With DFT (LDA), we obtain for polar orthorhombic HfO₂ (space group 29) with cation-site Sr at 3.12% and compensating O vacancies on 1.56% of the O sublattice ((111) film with εxx = εyy = -2% in the film plane, one quasirandom Hf₃₁SrO₆₃ supercell, monodomain, index 1 for the long axis, index 3 for the polarization direction relative to fluorite) (remark: not checked against measurements) an elastic tensor component C44 of 95 GPa, an elastic tensor component C55 of 101 GPa and an elastic tensor component C66 of 136 GPa.
Calculations on polar orthorhombic Hf₀.₅Zr₀.₅O₂ (space group Pca2_1) with 12.5% of the cations replaced by Lu and 12.5% by Ta (0 GPa, Hf₁₂Zr₁₂Lu₄Ta₄O₆₄ quasirandom supercell, single configuration, single domain, 1-axis on the long axis, 3-axis on the polarization vector as defined from cubic fluorite) with hybrid DFT (HSE06) (remark: not checked against measurements) yield an elastic tensor component C44 of 91 GPa, an elastic tensor component C55 of 80 GPa and an elastic tensor component C66 of 123 GPa.
With DFT (r2SCAN), we obtain for polar orthorhombic Hf₀.₅Zr₀.₅O₂ (space group 29) with cation-site Mg at 6.25% and compensating O vacancies on 3.12% of the O sublattice ((111) film with εxx = εyy = +2% in the film plane, one quasirandom Hf₁₅Zr₁₅Mg₂O₆₂ supercell, monodomain, index 1 for the long axis, index 3 for the polarization direction relative to fluorite) (remark: not checked against measurements) an elastic tensor component C44 of 68 GPa, an elastic tensor component C55 of 52 GPa and an elastic tensor component C66 of 83 GPa.
With r²SCAN+rVV10, we obtain for polar orthorhombic Hf₀.₅Zr₀.₅O₂ (space group 29) with cation-site Mg at 3.12% and compensating O vacancies on 1.56% of the O sublattice ((001) film with εxx = εyy = -3% in the film plane, one quasirandom Zr₁₆Hf₁₅MgO₆₃ supercell, monodomain, index 1 for the long axis, index 3 for the polarization direction relative to fluorite) (remark: not checked against measurements) an elastic tensor component C44 of 89 GPa, an elastic tensor component C55 of 101 GPa and an elastic tensor component C66 of 146 GPa.
Calculations on polar orthorhombic (Pca21) ZrO2 with In on 6.25% of the cation sites and compensating vacancies on 1.56% of the O sites (stress-free, one quasi-random Zr30In2O63 cell, single domain, axis 1 the long one and 3 along the polarization as counted from fluorite) with DFT (r2SCAN) (remark: not checked against measurements) yield an elastic tensor component C44 of 80 GPa, an elastic tensor component C55 of 74 GPa and an elastic tensor component C66 of 107 GPa.
Calculations on Pca2_1 HfO₂:Zr (75% of cation sites) with the dopants placed in successive adjacent cation planes perpendicular to the polar phase's c axis (σ = 0, Zr₂₄Hf₈O₆₄ simulation cell, monodomain, direction 1 = longest axis, direction 3 = +P defined from the fluorite structure) with hybrid DFT (HSE06) (remark: not checked against measurements) yield an elastic tensor component C44 of 92 GPa, an elastic tensor component C55 of 86 GPa and an elastic tensor component C66 of 126 GPa.
With r²SCAN+rVV10, we obtain for polar orthorhombic (Pca2_1) HfO₂, La on 6.25% of cation sites, compensating O vacancies on 1.56% of O sites, uncompensated O vacancies on 1.56% of O sites (0 GPa, Hf₃₀La₂O₆₂ quasirandom supercell, single configuration, single domain, 1-axis on the long axis, 3-axis on the polarization vector as defined from cubic fluorite) (remark: not checked against measurements) an elastic tensor component C44 of 93 GPa, an elastic tensor component C55 of 86 GPa and an elastic tensor component C66 of 120 GPa.
Calculations on Hf₀.₅Zr₀.₅O₂ (Pca2₁) doped with Ge at 6.25% of the cation sublattice ((001) film with εxx = εyy = 0% in the film plane, one quasirandom Hf₁₅Zr₁₅Ge₂O₆₄ supercell, monodomain, index 1 for the long axis, index 3 for the polarization direction relative to fluorite) with DFT (r2SCAN) (remark: not checked against measurements) yield an elastic tensor component C44 of 83 GPa, an elastic tensor component C55 of 56 GPa and an elastic tensor component C66 of 102 GPa.
With DFT (r2SCAN), we obtain for polar orthorhombic ZrO₂ (space group Pca2_1) with 3.12% of the cations replaced by Y and 3.12% by Nb (0 GPa, Zr₃₀YNbO₆₄ quasirandom supercell, single configuration, single domain, 1-axis on the long axis, 3-axis on the polarization vector as defined from cubic fluorite) (remark: not checked against measurements) an elastic tensor component C44 of 84 GPa, an elastic tensor component C55 of 81 GPa and an elastic tensor component C66 of 118 GPa.
Calculations on polar orthorhombic HfO₂ (space group 29) with cation-site Al at 12.5% and compensating O vacancies on 3.12% of the O sublattice (0 GPa, Hf₂₈Al₄O₆₂ quasirandom supercell, single configuration, single domain, 1-axis on the long axis, 3-axis on the polarization vector as defined from cubic fluorite) with DFT (LDA) (remark: not checked against measurements; a more distorted form of the stress-free polar phase is lower) yield an elastic tensor component C44 of 83 GPa, an elastic tensor component C55 of 59 GPa and an elastic tensor component C66 of 107 GPa.
Calculations on polar Pca2₁ HfO₂ with cation-site V and anion-site N fractions of 3.12% and 1.56% respectively (0 GPa, Hf₃₁VO₆₃N quasirandom supercell, single configuration, single domain, 1-axis on the long axis, 3-axis on the polarization vector as defined from cubic fluorite) with hybrid DFT (HSE06) (remark: not checked against measurements) yield an elastic tensor component C44 of 95 GPa, an elastic tensor component C55 of 82 GPa and an elastic tensor component C66 of 128 GPa.
With r²SCAN+rVV10, we obtain for polar orthorhombic (Pca21) Hf0.5Zr0.5O2 with Y on 6.25% of the cation sites, Ga on 6.25% of the cation sites and compensating vacancies on 3.12% of the O sites (stress-free, one quasi-random Hf14Zr14Y2Ga2O62 cell, single domain, axis 1 the long one and 3 along the polarization as counted from fluorite) (remark: not checked against measurements) an elastic tensor component C44 of 75 GPa, an elastic tensor component C55 of 64 GPa and an elastic tensor component C66 of 99 GPa.
With hybrid DFT (HSE06), we obtain for polar orthorhombic HfO₂ (space group 29) with cation-site Mn at 3.12% and compensating O vacancies on 1.56% of the O sublattice (0 GPa, Hf₃₁MnO₆₃ quasirandom supercell, single configuration, single domain, 1-axis on the long axis, 3-axis on the polarization vector as defined from cubic fluorite) (remark: not checked against measurements) an elastic tensor component C44 of 92 GPa, an elastic tensor component C55 of 83 GPa and an elastic tensor component C66 of 124 GPa.
Calculations on polar orthorhombic (Pca21) Hf0.5Zr0.5O2 with Ga on 6.25% of the cation sites and compensating vacancies on 1.56% of the O sites ((111) film at 0% biaxial strain, one quasi-random Hf15Zr15Ga2O63 cell, single domain, axis 1 the long one and 3 along the polarization as counted from fluorite) with r²SCAN+rVV10 (remark: not checked against measurements) yield an elastic tensor component C44 of 76 GPa, an elastic tensor component C55 of 69 GPa and an elastic tensor component C66 of 108 GPa.
Calculations on polar orthorhombic (Pca21) HfO2 with In on 18.8% of the cation sites and compensating vacancies on 4.69% of the O sites (stress-free, one quasi-random Hf26In6O61 cell, single domain, axis 1 the long one and 3 along the polarization as counted from fluorite) with hybrid DFT (HSE06) (remark: not checked against measurements; the polar phase is strongly distorted) yield an elastic tensor component C44 of 65 GPa, an elastic tensor component C55 of 49 GPa and an elastic tensor component C66 of 85 GPa.
Calculations on polar orthorhombic ZrO₂ (space group 29) with cation-site Ga at 12.5% and compensating O vacancies on 3.12% of the O sublattice ((001) film with εxx = εyy = 0% in the film plane, one quasirandom Zr₂₈Ga₄O₆₂ supercell, monodomain, index 1 for the long axis, index 3 for the polarization direction relative to fluorite) with DFT (r2SCAN) (remark: not checked against measurements; the polar phase is strongly distorted) yield an elastic tensor component C44 of 63 GPa, an elastic tensor component C55 of 42 GPa and an elastic tensor component C66 of 56 GPa.